Simulation summary

When the (Sn_Ga + Ca_Ga) complex in wurtzite gallium(III) nitride (charge +1, spin 1/2, about C1 symmetry, nucleus: Ga with 4 N at 1.93 to 1.95 Å, 4.65 Å from the atom with the most spin) is calculated with DD-PBE0 on HSE06 geometries (remark: the sign means little, as η is near 1), the ⁶⁹Ga quadrupole coupling constant is 4.83 MHz.